- triclinic Cu2HgBrCl2I (P1): GFN1-xTB (tight binding) (remark: without LO-TO splitting) top zone-centre optical mode 244 cm^-1
- CaAgSeCl (R-3m): rVV10 electron band mass 0.30 m0
- orthorhombic Sr2CdAsSb (Cmc2_1): optB88-vdW calculated minimum direct band gap 0.316 eV
- Hf3Te2 (I4/mmm), +1.5% uniaxial strain along [100]: SCAN+rVV10 electronic DOS in a window of about ±0.2 eV centered on the Fermi energy 0.466 states/eV per atom, energy relative to the unstrained structure 1.326 meV/atom, uniaxial stress (tension positive) 1.260 GPa
- cubic Be5Pd (F-43m): r²SCAN V/N 8.9 Å³/atom
- rhombohedral CsLaTeSe (R3m): GGA-PBEsol (remark: doubtful) directional harmonic mean hole mass ⟨1/mh*⟩⁻¹ 0.686 m0
- tetragonal ordered W0.625Mo0.375 (P-4m2): GGA-PBEsol C44 93.29 GPa, Poisson's ratio (Hill) 0.312, polycrystalline P-wave velocity 5.471 km s⁻¹, transverse wave speed cT in a polycrystalline solid 2.862 km s⁻¹, θD from elastic constants 379.8 K
- Li3ClI2 (Imm2): WC softest optical mode frequency at q = 0 (negative if unstable) 37.21 cm^-1